Calculated properties

| formula | symmetry | system | theory | result |
|---|---|---|---|---|
| Ti4Ni3Pd | R-3m | - | DFT-r2SCAN | wavelength of the reflectance dip 610 nm; R_min at the reflectivity dip 39 % |
| CdInNpBr6 | P-31c | 237Np Mössbauer spectrum | DFT-r2SCAN | Np IS vs. NpAl2 28 mm/s |
| As6 Ba1 Pt4 | C2/c | - | DFT-r2SCAN | elastic stiffness C46 -1.6 GPa |
| Rh2 Ti1 V1 | Amm2 | - | DFT-r2SCAN | free-carrier plasma frequency 3.32 eV; Fermi velocity vF (rms) 3.42 ×10⁵ m/s; ρ0λ product 18.1 ×10⁻¹⁶ Ω m²; ħω_p,min 2.76 eV; largest principal plasma frequency 4.16 eV; resistivity–mean free path product along the best axis 12.4 ×10⁻¹⁶ Ω m² |